Computed values

| Compound | Symmetry | Functional | Colour parameter L* | Colour parameter a* | Colour coordinate b* | C* value in CIELAB color space |
|---|---|---|---|---|---|---|
| hexagonal CaPd6Sb4 | P-6m2, #187 | r2SCAN | 76 | 2 | 14 | 14 |